Relaxed structures from a DFT study of Sb at the Σ9 (221)[1-10] symmetric tilt grain boundary in bcc Mo

They can include metastable forms and reference structures, such as a clean host or a free molecule. Learned potentials proposed many of the starting structures, and made any amorphous part.

A slab (143 Mo and 1 Sb atoms), relaxed in r2SCAN with the first 21 atoms held:
144
Lattice="6.6838 6.6838 0 -6.6838 6.6838 0 0 0 37.46" pbc="T T F"
Mo -2.228 5.254 17.166
Mo 2.228 5.254 17.166
Mo 0 11.938 17.166
Mo -4.456 6.879 17.912
Mo 0 6.879 17.912
Mo 4.456 6.879 17.912
Mo 0 1.674 18.195
Mo -2.228 8.359 18.195
Mo 2.228 8.358 18.195
Mo 0 4.345 19.529
Mo -2.228 5.859 19.489
Mo 2.228 5.86 19.489
Mo -2.228 11.029 19.529
Mo 2.228 11.029 19.529
Mo 0 12.543 19.489
Mo -2.228 2.831 19.951
Mo 2.228 2.831 19.951
Mo 0 9.515 19.951
Mo 0 1.417 20.765
Mo -2.228 8.102 20.765
Mo 2.228 8.101 20.765
Mo 0 0.932 6.495
Mo -2.228 7.615 6.495
Mo 2.228 7.615 6.495
Mo -2.228 2.353 6.952
Mo 2.228 2.353 6.952
Mo 0 9.037 6.952
Mo 0 3.868 7.424
Mo -2.228 10.551 7.425
Mo 2.228 10.551 7.425
Mo -2.228 5.333 7.859
Mo 2.228 5.333 7.859
Mo 0 12.018 7.859
Mo -4.456 6.795 8.3
Mo 0 6.795 8.3
Mo 4.456 6.795 8.3
Mo 0 1.591 8.869
Mo -2.228 8.275 8.869
Mo 2.228 8.275 8.869
Mo -2.228 3.068 9.407
Mo 2.228 3.069 9.407
Mo 0 9.752 9.407
Mo -4.456 4.559 9.911
Mo 0 4.559 9.911
Mo 4.456 4.559 9.911
Mo -2.228 6.052 10.451
Mo 2.228 6.052 10.451
Mo 0 12.736 10.451
Mo -4.456 7.541 10.978
Mo 0 7.541 10.978
Mo 4.456 7.541 10.978
Mo 0 2.346 11.539
Mo -2.228 9.03 11.539
Mo 2.228 9.03 11.539
Mo -2.228 3.835 12.051
Mo 2.228 3.835 12.051
Mo 0 10.519 12.051
Mo -4.456 5.328 12.56
Mo 0 5.328 12.56
Mo 4.456 5.328 12.56
Mo 0 0.125 13.099
Mo -2.228 6.809 13.099
Mo 2.228 6.809 13.099
Mo -4.456 8.286 13.628
Mo 0 8.286 13.627
Mo 4.456 8.286 13.628
Mo 0 3.096 14.129
Mo -2.228 9.779 14.129
Mo 2.228 9.779 14.129
Mo -2.228 4.569 14.645
Mo 2.228 4.569 14.645
Mo 0 11.254 14.645
Mo -4.456 6.06 15.197
Mo 0 6.06 15.197
Mo 4.456 6.06 15.197
Mo 0 0.859 15.713
Mo -2.228 7.543 15.712
Mo 2.228 7.543 15.712
Mo -2.228 2.34 16.265
Mo 2.228 2.34 16.265
Mo 0 9.023 16.265
Mo 0 3.828 16.749
Mo -2.227 10.512 16.749
Mo 2.228 10.512 16.749
Mo -4.453 6.588 21.264
Mo 0 6.587 21.266
Mo 4.454 6.588 21.264
Mo -2.229 5.022 21.813
Mo 2.23 5.022 21.813
Mo 0.001 11.708 21.814
Mo 0.001 3.575 22.234
Mo -2.224 10.257 22.229
Mo 2.225 10.256 22.229
Mo -4.455 8.777 22.791
Mo 0.001 8.775 22.793
Mo 4.457 8.777 22.791
Mo 0.001 0.629 23.336
Mo -2.227 7.309 23.346
Mo 2.229 7.309 23.346
Mo -4.457 5.81 23.849
Mo 0.001 5.806 23.841
Mo 4.459 5.81 23.849
Mo -2.232 4.321 24.361
Mo 2.234 4.321 24.361
Mo 0.001 11.005 24.37
Mo 0.001 2.837 24.898
Mo -2.227 9.527 24.894
Mo 2.23 9.527 24.894
Mo -4.459 8.034 25.412
Mo 0.002 8.038 25.413
Mo 4.462 8.034 25.412
Mo -2.223 6.545 25.927
Mo 2.226 6.545 25.927
Mo 0.002 13.228 25.943
Mo 0.002 5.04 26.477
Mo -4.459 5.052 26.502
Mo 4.462 5.052 26.502
Mo -2.237 3.563 27.024
Mo 2.24 3.563 27.024
Mo 0.002 10.244 27.012
Mo -2.226 8.764 27.538
Mo 2.23 8.764 27.538
Mo 0.002 2.064 27.569
Mo 0.002 7.246 28.038
Mo -4.435 7.276 28.05
Mo 4.439 7.276 28.05
Mo -2.218 5.792 28.579
Mo 2.222 5.792 28.579
Mo 0.002 12.501 28.558
Mo 0.002 4.279 29.154
Mo -2.198 11.011 29.177
Mo 2.202 11.011 29.177
Mo -2.237 2.853 29.601
Mo 2.241 2.853 29.601
Mo 0.002 9.504 29.59
Mo -2.215 8.089 30.044
Mo 2.219 8.089 30.044
Mo 0.002 1.35 30.055
Mo 0.002 6.54 30.496
Mo -4.331 6.596 30.492
Mo 4.335 6.596 30.492
Mo -2.195 5.129 30.961
Mo 2.2 5.129 30.961
Sb 0.002 11.838 31.327

A slab (144 Mo and 1 Sb atoms), relaxed in r2SCAN with the first 21 atoms held:
145
Lattice="6.6838 6.6838 0 -6.6838 6.6838 0 0 0 37.46" pbc="T T F"
Mo -2.228 5.254 17.166
Mo 2.228 5.254 17.166
Mo 0 11.938 17.166
Mo -4.456 6.879 17.912
Mo 0 6.879 17.912
Mo 4.456 6.879 17.912
Mo 0 1.674 18.195
Mo -2.228 8.359 18.195
Mo 2.228 8.358 18.195
Mo 0 4.345 19.529
Mo -2.228 5.859 19.489
Mo 2.228 5.86 19.489
Mo -2.228 11.029 19.529
Mo 2.228 11.029 19.529
Mo 0 12.543 19.489
Mo -2.228 2.831 19.951
Mo 2.228 2.831 19.951
Mo 0 9.515 19.951
Mo 0 1.417 20.765
Mo -2.228 8.102 20.765
Mo 2.228 8.101 20.765
Mo 0 0.93 6.495
Mo -2.228 7.614 6.495
Mo 2.228 7.614 6.495
Mo -2.228 2.351 6.952
Mo 2.228 2.351 6.952
Mo 0 9.035 6.952
Mo 0 3.866 7.425
Mo -2.228 10.549 7.425
Mo 2.228 10.549 7.425
Mo -2.228 5.332 7.859
Mo 2.228 5.332 7.859
Mo 0 12.015 7.859
Mo -4.456 6.793 8.3
Mo 0 6.793 8.3
Mo 4.456 6.793 8.3
Mo 0 1.589 8.869
Mo -2.228 8.273 8.869
Mo 2.228 8.273 8.869
Mo -2.228 3.067 9.407
Mo 2.228 3.067 9.407
Mo 0 9.751 9.407
Mo -4.456 4.557 9.911
Mo 0 4.557 9.911
Mo 4.456 4.558 9.911
Mo -2.228 6.05 10.451
Mo 2.228 6.05 10.451
Mo 0 12.734 10.451
Mo -4.456 7.54 10.978
Mo 0 7.54 10.978
Mo 4.456 7.54 10.978
Mo 0 2.345 11.539
Mo -2.228 9.029 11.539
Mo 2.228 9.029 11.539
Mo -2.228 3.834 12.051
Mo 2.228 3.834 12.052
Mo 0 10.518 12.051
Mo -4.456 5.326 12.56
Mo 0 5.326 12.56
Mo 4.456 5.326 12.56
Mo 0 0.124 13.099
Mo -2.228 6.807 13.099
Mo 2.228 6.807 13.099
Mo -4.456 8.285 13.628
Mo 0 8.285 13.628
Mo 4.456 8.284 13.628
Mo 0 3.094 14.13
Mo -2.228 9.778 14.13
Mo 2.228 9.778 14.13
Mo -2.228 4.568 14.646
Mo 2.228 4.568 14.645
Mo 0 11.252 14.646
Mo -4.456 6.059 15.197
Mo 0 6.06 15.197
Mo 4.456 6.06 15.197
Mo 0 0.858 15.713
Mo -2.228 7.542 15.713
Mo 2.228 7.542 15.712
Mo -2.228 2.339 16.265
Mo 2.228 2.339 16.265
Mo 0 9.023 16.265
Mo -2.228 10.512 16.75
Mo 0 3.828 16.75
Mo 2.228 10.512 16.75
Mo -4.456 6.591 21.27
Mo -0.002 6.591 21.27
Mo 4.458 6.591 21.27
Mo -2.229 5.026 21.812
Mo 2.228 5.025 21.812
Mo 0.002 11.71 21.812
Mo -0.001 3.575 22.231
Mo -2.227 10.259 22.231
Mo 2.228 10.259 22.23
Mo -4.456 8.778 22.795
Mo 0.002 8.779 22.792
Mo 4.454 8.779 22.792
Mo 2.228 7.315 23.346
Mo 0 0.63 23.352
Mo -2.227 7.314 23.352
Mo -4.456 5.809 23.849
Mo 0 5.811 23.845
Mo 4.456 5.811 23.845
Mo -2.231 4.327 24.365
Mo 2.228 4.328 24.366
Mo 0.003 11.011 24.365
Mo -0.008 2.845 24.893
Mo -2.219 9.529 24.893
Mo 2.228 9.53 24.9
Mo -4.456 8.041 25.415
Mo 0.003 8.04 25.416
Mo 4.454 8.04 25.416
Mo -2.226 6.552 25.937
Mo 2.228 6.554 25.94
Mo -0.001 13.236 25.937
Mo -4.456 5.062 26.492
Mo -0.008 5.065 26.486
Mo 4.464 5.065 26.486
Mo -2.23 3.563 27.016
Mo 2.228 3.579 26.972
Mo 0.003 10.247 27.016
Mo -0.003 2.081 27.551
Mo -2.225 8.765 27.551
Mo 2.228 8.764 27.562
Mo -4.456 7.266 28.054
Mo -0.001 7.269 28.072
Mo 4.458 7.269 28.072
Mo -2.244 5.802 28.613
Mo 2.228 5.791 28.586
Mo 0.017 12.486 28.614
Mo -0.012 4.326 29.116
Mo -2.215 11.01 29.116
Mo 2.228 10.964 29.158
Mo 2.228 2.886 29.528
Mo -2.213 2.843 29.614
Mo -0.014 9.527 29.614
Mo -0.003 1.384 30.104
Mo 2.228 8.033 30.059
Mo -2.225 8.068 30.104
Mo 0.023 6.523 30.519
Mo 4.433 6.523 30.519
Mo -4.456 6.567 30.57
Mo 2.228 5.023 31.005
Mo -2.249 5.117 30.971
Mo 0.022 11.801 30.971
Sb -4.458 8.869 32.148

A slab (143 Mo and 1 Sb atoms), relaxed in r2SCAN with the first 21 atoms held:
144
Lattice="6.6838 6.6838 0 -6.6838 6.6838 0 0 0 37.46" pbc="T T F"
Mo -2.228 5.254 17.166
Mo 2.228 5.254 17.166
Mo 0 11.938 17.166
Mo -4.456 6.879 17.912
Mo 0 6.879 17.912
Mo 4.456 6.879 17.912
Mo 0 1.674 18.195
Mo -2.228 8.359 18.195
Mo 2.228 8.358 18.195
Mo 0 4.345 19.529
Mo -2.228 5.859 19.489
Mo 2.228 5.86 19.489
Mo -2.228 11.029 19.529
Mo 2.228 11.029 19.529
Mo 0 12.543 19.489
Mo -2.228 2.831 19.951
Mo 2.228 2.831 19.951
Mo 0 9.515 19.951
Mo 0 1.417 20.765
Mo -2.228 8.102 20.765
Mo 2.228 8.101 20.765
Mo 0.003 0.942 6.486
Mo -2.231 7.626 6.486
Mo 2.228 7.701 6.538
Sb 2.228 10.735 6.888
Mo -2.148 2.346 6.979
Mo 2.228 2.356 6.952
Mo -0.08 9.03 6.979
Mo 0.032 3.877 7.421
Mo -2.26 10.561 7.421
Mo 2.228 5.345 7.837
Mo -2.153 5.351 7.862
Mo -0.075 12.035 7.862
Mo -4.456 6.766 8.319
Mo 0.01 6.805 8.318
Mo 4.446 6.805 8.318
Mo 0.018 1.588 8.877
Mo -2.246 8.272 8.877
Mo 2.228 8.309 8.872
Mo -2.232 3.072 9.415
Mo 2.228 3.061 9.421
Mo 0.004 9.756 9.415
Mo -4.456 4.565 9.925
Mo 0.018 4.561 9.921
Mo 4.438 4.561 9.921
Mo -2.218 6.044 10.449
Mo 2.228 6.065 10.45
Mo -0.009 12.728 10.449
Mo -4.456 7.536 10.971
Mo -0.002 7.543 10.981
Mo 4.458 7.543 10.981
Mo -0.006 2.345 11.531
Mo -2.222 9.029 11.531
Mo 2.228 9.034 11.544
Mo -2.225 3.835 12.053
Mo 2.228 3.822 12.059
Mo -0.003 10.518 12.053
Mo -4.456 5.317 12.542
Mo 0.007 5.324 12.561
Mo 4.449 5.324 12.561
Mo 0.004 0.123 13.098
Mo -2.232 6.807 13.098
Mo 2.228 6.807 13.097
Mo -4.456 8.28 13.626
Mo -0.002 8.284 13.63
Mo 4.457 8.284 13.63
Mo -0.003 3.093 14.133
Mo -2.225 9.777 14.133
Mo 2.228 9.778 14.128
Mo -2.232 4.57 14.64
Mo 2.228 4.566 14.646
Mo 0.004 11.254 14.64
Mo -4.456 6.064 15.207
Mo 0 6.06 15.198
Mo 4.456 6.06 15.198
Mo 0.001 0.859 15.712
Mo -2.229 7.543 15.712
Mo 2.228 7.543 15.712
Mo -2.229 2.339 16.268
Mo 2.228 2.341 16.269
Mo 0.001 9.023 16.268
Mo -0.001 3.828 16.747
Mo -2.226 10.512 16.747
Mo 2.228 10.512 16.748
Mo -4.456 6.591 21.269
Mo 0 6.59 21.269
Mo 4.456 6.59 21.269
Mo -2.228 5.025 21.813
Mo 2.228 5.025 21.813
Mo 0 11.709 21.813
Mo 0 3.573 22.23
Mo -2.228 10.257 22.23
Mo 2.228 10.258 22.231
Mo -4.456 8.777 22.796
Mo 0 8.778 22.796
Mo 4.456 8.778 22.796
Mo 0 0.628 23.349
Mo -2.228 7.312 23.349
Mo 2.228 7.313 23.349
Mo -4.456 5.81 23.847
Mo 0 5.81 23.847
Mo 4.456 5.81 23.847
Mo -2.228 4.325 24.362
Mo 2.228 4.325 24.362
Mo 0 11.008 24.363
Mo 0 2.848 24.899
Mo -2.228 9.531 24.899
Mo 2.228 9.531 24.899
Mo -4.456 8.041 25.413
Mo 0 8.041 25.413
Mo 4.456 8.041 25.413
Mo -2.228 6.549 25.931
Mo 2.228 6.549 25.931
Mo 0 13.232 25.931
Mo -4.456 5.06 26.486
Mo 0 5.06 26.486
Mo 4.456 5.06 26.486
Mo -2.228 3.569 27.018
Mo 2.228 3.569 27.018
Mo 0 10.253 27.018
Mo 0 2.081 27.55
Mo -2.228 8.764 27.55
Mo 2.228 8.764 27.55
Mo -4.456 7.27 28.061
Mo 0 7.27 28.061
Mo 4.456 7.27 28.061
Mo -2.228 5.794 28.596
Mo 2.228 5.794 28.596
Mo 0 12.477 28.596
Mo 0 4.312 29.167
Mo -2.228 10.996 29.167
Mo 2.228 10.996 29.167
Mo -2.228 2.855 29.606
Mo 2.228 2.855 29.606
Mo 0 9.538 29.606
Mo 0 1.388 30.042
Mo -2.228 8.071 30.042
Mo 2.228 8.071 30.042
Mo -4.456 6.56 30.512
Mo 0 6.56 30.512
Mo 4.456 6.56 30.512
Mo -2.228 5.133 30.968
Mo 2.228 5.133 30.969
Mo 0 11.817 30.968
